First-principles data

According to GGA-PBEsol, NpNi$_{2}$Si$_{2}$ [I4/mmm] (+0.75% (110) biaxial strain) (remark: doubtful: the average over energy may be far from the value at the Fermi level itself, and can even change the other way) has a density of states within about 0.4 eV of the Fermi level of 1.672 states/eV per atom.
According to GGA-PBEsol, Ti$_{2}$Nb$_{4}$Mo$_{8}$AlAg [C2/m] (-0.8% strain applied along the [100] axis) has a density of states within about 0.4 eV of the Fermi level of 0.970 states/eV per atom, an energy relative to the unstrained cell of 0.783 meV/atom and a uniaxial stress, positive in tension of -1.852 GPa.
According to r²SCAN+rVV10, WVSTe3 [P3m1] (spins alternating (0001) planes) has a density of states within about 0.4 eV of the Fermi level of 0.224 states/eV per atom, a largest spin moment on one atom of 1.158 μB and an energy relative to the ferromagnetic start of -0.04 meV per V atom.
At the GGA-PBEsol level, Ru6In5P [Immm] (on the lattice of Ru6Al5P) shows a density of states within about 0.4 eV of the Fermi level of 0.602 states/eV per atom.
At the GGA-PBEsol level, TiRu$_{6}$Si$_{5}$ [Cmmm] (+1% strain applied along the [010] axis) shows a density of states within about 0.4 eV of the Fermi level of 0.203 states/eV per atom, an energy relative to the unstrained cell of 1.149 meV/atom and a uniaxial stress, positive in tension of 2.893 GPa.
At the BEEF-vdW level, La$_{3}$Pd$_{4}$Cu$_{4}$ [Immm] shows a density of states within about 0.4 eV of the Fermi level of 0.464 states/eV per atom.
According to GGA-PBEsol, Au$_{3}$Ag$_{6}$Sn$_{2}$Bi [P3m1] (in the Ni$_{3}$Ag$_{6}$Sn$_{2}$Bi lattice) has a density of states within about 0.4 eV of the Fermi level of 0.284 states/eV per atom.
According to rev-vdW-DF2, MgAgZn$_{2}$Te$_{4}$ [Ama2] has a density of states within about 0.4 eV of the Fermi level of 0.404 states/eV per atom.
At the TM level, Mo2IrNiSi2 [F-43m] shows a density of states within about 0.4 eV of the Fermi level of 0.954 states/eV per atom.
At the r²SCAN level, La$_{5}$ScSb$_{6}$ [C2/m] shows a density of states within about 0.4 eV of the Fermi level of 0.133 states/eV per atom.
According to BLYP, Sr$_{3}$CaAu$_{6}$Ag$_{2}$ [F222] (under 2 GPa pressure) has a density of states within about 0.4 eV of the Fermi level of 0.351 states/eV per atom.
According to HSE, LuTi3N4 [P63/mmc] has a density of states within about 0.4 eV of the Fermi level of 0.291 states/eV per atom.
At the GGA-PBEsol level, TaPb2 [Fddd] (+1% uniaxial strain along [010]) shows a density of states within about 0.4 eV of the Fermi level of 0.541 states/eV per atom, an energy relative to the unstrained cell of 1.036 meV/atom and a uniaxial stress, positive in tension of 1.271 GPa.
According to SOGGA, Mg$_{2}$ScWO$_{6}$ [R3] (R3 site ordering, fraction of unlike pairs = 75%) has a density of states within about 0.4 eV of the Fermi level of 0.536 states/eV per atom.
According to LDA, Ti$_{3}$W$_{2}$Rh [P4/mmm] has a density of states within about 0.4 eV of the Fermi level of 0.985 states/eV per atom.
At the GGA-PBEsol level, ScTi$_{3}$Bi$_{2}$P$_{2}$ [P3m1] (P3m1 site ordering, fraction of unlike pairs = 26%) (remark: doubtful: a label or description may not fit the structure that was computed) shows a density of states within about 0.4 eV of the Fermi level of 0.629 states/eV per atom and an energy relative to the P3m1 order with 24% unlike pairs of -0.546 meV/atom.
According to rMGGAC, Ta$_{2}$Au$_{9}$Ni [P4/mmm] has a density of states within about 0.4 eV of the Fermi level of 1.087 states/eV per atom.
According to LDA, NbMoSe$_{4}$ [P$\bar{3}$m1] (-1% strain applied along the [11$\bar{2}$0] axis) has a density of states within about 0.4 eV of the Fermi level of 0.403 states/eV per atom.
According to GGA-PBEsol, Y$_{2}$Zn$_{17}$ [R$\bar{3}$m] (+2.4% biaxial strain in (0001), no Poisson relaxation) has a density of states within about 0.4 eV of the Fermi level of 0.254 states/eV per atom, an energy relative to the unstrained cell of 10.80 meV/atom and a mean in-plane stress, positive in tension of 5.149 GPa.
At the MS-PBEl level, Ni2Si3Ge [Pn-3m] shows a density of states within about 0.4 eV of the Fermi level of 0.268 states/eV per atom.
At the GGA-PBEsol level, La$_{8}$Sb$_{2}$Te$_{4}$SeS [C2/m] shows a density of states within about 0.4 eV of the Fermi level of 0.539 states/eV per atom, a shear modulus (Hill average) of 31.49 GPa, a Young's modulus (Hill average) of 81.21 GPa, a Poisson's ratio (Hill average) of 0.289, a longitudinal speed of sound in a polycrystal of 4.021 km/s and a transverse speed of sound in a polycrystal of 2.188 km/s.
At the GGA-PBEsol level, WMo$_{4}$C$_{3}$ [I4/mcm] shows a density of states within about 0.4 eV of the Fermi level of 0.548 states/eV per atom.
According to HSE, Co$_{6}$Sn$_{5}$Al [Cmmm] has a density of states within about 0.4 eV of the Fermi level of 0.184 states/eV per atom, a spin polarisation near the Fermi level of 16.01 % and a largest spin moment on one atom of 1.185 μB.
According to r²SCAN, Ba$_{6}$Sr$_{5}$CaMg$_{4}$ [C2/m] (+1% (010) biaxial strain) has a density of states within about 0.4 eV of the Fermi level of 1.191 states/eV per atom and a mean in-plane stress, positive in tension of 0.187 GPa.